With r2SCAN+rVV10 with HSE06 band edges, we obtain for Sb on Se's site in Rb3GePSe7 in P-1 (site 2i at 0.04 0.93 0.69) a unpaired electrons (charge +1) of 0.00, a unpaired electrons (charge 0) of 1 and a unpaired electrons (charge -1) of 0.00.